DFT results

Within PET-OMAD-S (machine-learned potential), BaPb3S2Se2 in R-3m is found to have an E_f of -0.89 eV atom⁻¹.
Within PBE+D3, ordered InP0.75Sb0.25 in Amm2, No. 38 (remark: doubtful: it includes the strain energy of another functional's geometry) is found to have an E_f of -0.19 eV atom⁻¹.
In2Ga5As2Sb5 in Cm, No. 8 was studied in DFT (r2SCAN) (remark: doubtful: it includes the strain energy of another functional's geometry), where its E_f equals -0.26 eV atom⁻¹.
BaHoCo4O7 (barium holmium cobalt oxide) in Cmc2_1, No. 36 was studied in PBE+U, where its E_f equals -2.12 eV atom⁻¹.
Within DFT-PBEsol, TeSe in Imma, No. 74 is found to have an E_f of 0.07 eV atom⁻¹.
Pt2Ni2GeSi3 in Pm, No. 6 was studied in MACE-MPA-0 (machine-learned potential), where its E_f equals -0.53 eV atom⁻¹.
Within DFT-PBEsol, L21 ScCu2In is found to have an E_f of -0.37 eV atom⁻¹.
Within SevenNet-l3i5 (machine-learned potential), Ru2CoNiSi8 in R3m is found to have an E_f of -0.41 eV atom⁻¹.
NaYPb2O6 (sodium yttrium lead oxide) in P4/mmm, No. 123 was studied in DFT-PBEsol, where its E_f equals -1.51 eV atom⁻¹.
Within SevenNet-0 (machine-learned potential), LaAlO3 (lanthanum aluminum oxide) in R-3, No. 148 is found to have an E_f of -3.10 eV atom⁻¹. In experiments on La2Al2O6 (R-3c), the formation enthalpy is -3588 kJ/mol (298 K).
BaCaHf2O6 (barium calcium hafnium oxide) in I-42m, No. 121 was studied in SevenNet-0 (machine-learned potential), where its E_f equals -3.38 eV atom⁻¹.
Within DFT-PBE, HfGeTi2S8 in Pmm2, No. 25 (remark: doubtful: it includes the strain energy of another functional's geometry) is found to have an E_f of -1.03 eV atom⁻¹.
Within DFT-PBEsol, HfMoN2 in P-6m2 is found to have an E_f of -1.02 eV atom⁻¹.
Bi3V3N8 (bismuth vanadium nitride) in Pm, No. 6 was studied in DFT-PBE (remark: doubtful), where its E_f equals -0.03 eV atom⁻¹.
intermetallic CoAu in R-3m, No. 166 was studied in DFT-PBEsol, where its E_f equals 0.33 eV atom⁻¹.
CrZr2N3 (chromium zirconium nitride) in I4/mmm, No. 139 was studied in DFT-PBEsol (remark: doubtful: it includes the strain energy of another functional's geometry), where its E_f equals -1.45 eV atom⁻¹.
Sb4Bi3I3 in C2/m, No. 12 was studied in PET-OMat-S (machine-learned potential), where its E_f equals -0.01 eV atom⁻¹.
Within SCAN, Pt3LiPd in P2/m (remark: doubtful: it includes the strain energy of another functional's geometry) is found to have an E_f of -0.39 eV atom⁻¹.
ordered Sn0.25Si0.75O2 in P3m1, No. 156 was studied in DFT-PBEsol, where its E_f equals -2.17 eV atom⁻¹.
Sr2PbNbO6 in Fm-3m was studied in MS2 (remark: doubtful: it includes the strain energy of another functional's geometry), where its E_f equals -2.43 eV atom⁻¹.
GaAlB2P4 in Pmm2, No. 25 was studied in DFT (LDA), where its E_f equals 0.18 eV atom⁻¹.
CsKTeCl6 in F-43m, No. 216 was studied in DFT-PBE, where its E_f equals -1.34 eV atom⁻¹.
TlAlF4 (thallium aluminum fluoride) in I4/mcm, No. 140 was studied in rSCAN (remark: doubtful: it includes the strain energy of another functional's geometry), where its E_f equals -3.25 eV atom⁻¹.
Ag6SnGe in Pmm2 was studied in PET-OMAD-S (machine-learned potential), where its E_f equals 0.01 eV atom⁻¹.
Within DFT (r2SCAN), Hf2ZrTiO8 (hafnium zirconium titanium oxide) in P-4m2, No. 115 (remark: doubtful: it includes the strain energy of another functional's geometry) is found to have an E_f of -3.65 eV atom⁻¹.
Pt4ZrSe10 in P-3m1 was studied in DFT-PBE (remark: doubtful: it includes the strain energy of another functional's geometry), where its E_f equals -0.55 eV atom⁻¹.
Within DFT-PBE, ordered TiGe0.5Si1.5 in Amm2, No. 38 is found to have an E_f of -0.33 eV atom⁻¹.
NiCoB2 (nickel cobalt boride) in P2_1/m, No. 11 was studied in SCAN (remark: doubtful: it includes the strain energy of another functional's geometry), where its E_f equals -0.27 eV atom⁻¹.
Ge4Si3C in Pm, No. 6 was studied in revTPSS, where its E_f equals 0.28 eV atom⁻¹.
Hf3NbO8 (hafnium niobium oxide) in P-4m2, No. 115 was studied in DFT-PBEsol, where its E_f equals -3.34 eV atom⁻¹.
CuRh2P2I2 in F-43m, No. 216 was studied in DFT (r2SCAN) (remark: doubtful: it includes the strain energy of another functional's geometry), where its E_f equals -0.22 eV atom⁻¹.
Ag2YTe2F in Cmmm, No. 65 was studied in PET-MAD-S 1.6 (machine-learned potential), where its E_f equals -1.32 eV atom⁻¹.